DFT results

DD-PBE0 gives H_i defect in amorphous In-Sn oxide, cation ratio In:Sn = 5:1 (structure 2, 155 atoms per cell, EF = EC, μ = ½E(H2)) (remark: a learned potential made the glass; not checked against measurements) a formation energy at the most stable site (charge -1, counting only the hydride at -1) of 0.63 eV.
DD-PBE0 gives interstitial H in amorphous In-Ge oxide (In:Ge = 5:1) (155-atom sample no. 5, Fermi level at the conduction band minimum, against ½H2) (remark: a learned potential made the glass; not checked against measurements; includes a lasting rearrangement of the glass) a formation energy at the most stable site (charge -1, as a hydroxyl beside two trapped electrons) of -0.31 eV.